substrate-free HfO2 film with a thickness of 6 cation layers, cut parallel to the (100) plane of the polar Pca21 crystal, polar along c, each face carrying 2 NH3 per 25 Å² surface cell / r2SCAN on r2SCAN+rVV10 geometries (remark: not checked against measurements) / parent bulk phase energy with the monoclinic (P21/c) bulk set to zero: 61.7 meV per cation